Simulation summary

| formula | symmetry | functional | remark | ω_max(Γ) [cm^-1] |
|---|---|---|---|---|
| YScGa2N4 | P4/mmm | hybrid DFT (HSE06) | without LO-TO splitting | 647 |
| Pd2AuCu3 | P4/mmm | DFT (LDA) | without LO-TO splitting | 230 |